First-principles data

r2SCAN, for its lowest face gives Co2RuSn3 (Pmma) a surface energy of 1.09 J/m² and a work function of 4.63 eV.